Simulation summary

Y3Sc2AlN6 (Cmmm)
functional: r2SCAN
calculated bandgap: 0.7 eV

WCrO4 (Immm)
functional: PBEsol+DMFT
remark: doubtful: the cell's symmetry or starting geometry may have kept it from a lower structure
calculated bandgap: 0.0 eV

GaCl2Br (C2/m), at 6 gigapascals
functional: r²SCAN+D3(BJ)
calculated bandgap: 4.3 eV

WAs2 (P6422), keeping the TaAs2 lattice
functional: r2SCAN
calculated bandgap: 0.0 eV

MgLaPd2 (P4/mmm)
functional: WC
calculated bandgap: 0.0 eV

RbN3 (P4/mmm), on the lattice of CsN3
functional: DD-RSH-CAM
calculated bandgap: 7.2 eV

Hf2TaAlC4 (Pmmm)
functional: sX-LDA
calculated bandgap: 0.0 eV

RbO4Cl (I-42m)
functional: OFR2
calculated bandgap: 5.5 eV